When neutral antisite zinc on the mercury sublattice (ZnHg) (site 2 of 2) in Zn$_3$Hg$_2$Cd$_3$S$_8$ in No. 156 (48-atom cell, chemical potentials of the pure elements) is calculated with HSE06 (remark: doubtful: it includes the strain energy of another functional's geometry), the defect formation energy is -1.67 eV.
We ran r2SCAN on Cl substituting for O in CsCoC4O4 in I-4 (1 in 16) and found that its lattice constant c is 5.473 Å, its mean distance from the doped site to its nearest neighbour is 1.714 Å and its change in volume per atom is 3.395 %.
We ran HSE06 on Sc$_8$C$_3$Se$_4$O in No. 166 and found that its density of states within about 0.4 eV of the Fermi level is 0.241 states/eV per atom.
When the (10-10) surface of Sr3RhIn3Sn2 in P-62m (6.7 Å film) is calculated with r²SCAN+SOC, the density of states within about 0.2 eV of the Fermi level is 1.055 states/eV per atom.